First-principles data

At the r2SCAN level, CdS [P42/mnm] (-3.6% uniaxial strain along [110], other dimensions held) shows a strain-induced change in total energy of 7.627 meV/atom and a uniaxial stress σ (positive in tension) of -2.572 GPa. According to optB86b-vdW, WTlOBr$_4$ [C2/m] (remark: doubtful: it includes the strain energy of another functional's geometry) has an E$_{form}$ of -1.18 eV atom⁻¹.